Calculated properties

When RaZn3Se4 [P3121] is calculated with r2SCAN+rVV10, the bulk elastic modulus is 49 GPa. When ordered Ta0.75Nb0.25MnCo2Sb2 [R3m] is calculated with r²SCAN (remark: the magnetic order is undecided), the magnetic moment per atom is 0.00 μB per atom. We ran r²SCAN on Tl2CuAsO4 [P21] and found that its theoretical density is 7.18 g cm⁻³, its E_compound − E_competing phases is 29 meV atom⁻¹ and its E_coh is 3.85 eV/atom. When Li3Nb4O12 [P1] is calculated with r2SCAN+rVV10, the formation enthalpy is -2.69 eV/atom. We ran r²SCAN on InAl2As3 [Cmc21] and found that its formation enthalpy is -0.54 eV/atom. When LaCdPSe [P-3m1] is calculated with r2SCAN+rVV10, the formation enthalpy is -1.31 eV/atom. We ran r²SCAN on Ti3Pt2B4 [P-3m1] and found that its formation enthalpy is -0.95 eV/atom. When Tm5SiS5 [C2/m] is calculated with r²SCAN, the volume per atom is 22.6 Å^3/atom. We ran r2SCAN+rVV10 on Li2Pt2In [R-3m] and found that its magnetic moment per atom is 0.00 μB per atom. When Rh3ZnGeTe [P4/nmm] is calculated with r²SCAN, the formation enthalpy is -0.43 eV/atom. When HgTa2S4 [P2/c] is calculated with r2SCAN+rVV10, the formation enthalpy is -1.04 eV/atom. We ran HSE06 on La3Sc5O12 [Pm] and found that its calculated Eg is 5.81 eV. We ran r²SCAN on Nb3Ni6Al2(111) surface [Im-3m] (spin-restricted) and found that its E_surf is 2.46 J m-2. When TlGd2CuO4 [P21/m] is calculated with r2SCAN+U+rVV10, the maximum on-site magnetic moment is 6.85 μ_B, the magnetization is 0.00 T and the energy advantage of parallel spin alignment over the best alternative arrangement is -5 meV per magnetic atom. When Co3Al5O12 [R3] is calculated with r²SCAN, the magnetic moment per atom is 0.00 μB per atom. We ran r²SCAN on TaNbReIn [P4/nmm] and found that its formation enthalpy is -0.17 eV/atom. We ran r²SCAN on SrSiO3 (strontium metasilicate) [C2/c] and found that its formation enthalpy is -3.19 eV/atom. In experiments on SrSiO3 (monoclinic, C2), the formation enthalpy is -1634 kJ/mol, or -3.387 eV/atom (298 K). We ran r²SCAN on the (101) surface of YNiGe [Pnma] (remark: on (101), nearest to Ni and Y) and found that its r2SCAN dissociative adsorption energy of CH4 (adjacent fragments) is 0.17 eV. We ran r2SCAN+U+rVV10 on MgNi2F6(2-1-12) surface [P-31m] and found that its E_surf is 0.94 J m-2. We ran r2SCAN, from the Fermi surface on WRh [Pnma] and found that its average unscreened plasma frequency is 4.33 eV. When K2Ba3Mg2H12 [R-3m] is calculated with r²SCAN, the magnetic moment per atom is 0.00 μB per atom. When (H3O)6Sn2SbCl18·24H2O [P-1] is calculated with r2SCAN+rVV10 (remark: the magnetic order is undecided), the maximum on-site magnetic moment is 0.19 μ_B and the magnetization is 0.01 T. When RbScZr2O2N2 [P63mc] is calculated with r²SCAN, the bulk elastic modulus is 157 GPa. We ran r²SCAN on Mg6Cd4Ti8O9(0001) surface [P-3m1] (remark: on (0001), next to Cd) and found that its activation barrier Ea for dissociative adsorption of H2(g) calculated with the r2SCAN functional is 1.87 eV, its ETS for H2 dissociation in r2SCAN is 1.87 eV and its r2SCAN dissociative adsorption energy of H2 (adjacent fragments) is 1.32 eV. We ran r²SCAN on Ca2MgPd13Si2 [I4mm] and found that its formation enthalpy is -0.60 eV/atom. When AgHgCd35Te24Se12 [P-4m2] (spin-restricted) is calculated with r2SCAN+rVV10, the volume per atom is 32.1 Å^3/atom. We ran r²SCAN on the (111) surface plane of Sr2Ge (distrontium germanide) [Fm-3m] and found that its r2SCAN E_ads(CH4, molecular) is -0.13 eV. When Sr3Ca3RhPd2(101) surface [Pnma] is calculated with r²SCAN, the E_surf is 0.57 J m-2. When the (011) surface plane of Cu3O2(O2) [P-1] is calculated with r2SCAN+U+rVV10, the E_vac − EF is 6.14 eV. When Mg2CdTe3(010) surface [Cc] is calculated with r2SCAN+rVV10, the E_surf is 0.42 J m-2. We ran r²SCAN on KThPt4 [R-3m] and found that its theoretical density is 14.55 g cm⁻³, its E_compound − E_competing phases is 71 meV atom⁻¹, its E_coh is 5.70 eV/atom and its DOS at the Fermi level is 0.65 per eV per atom. We ran r²SCAN on Zr3Nb3CN5 [P4mm] and found that its formation enthalpy is -1.43 eV/atom.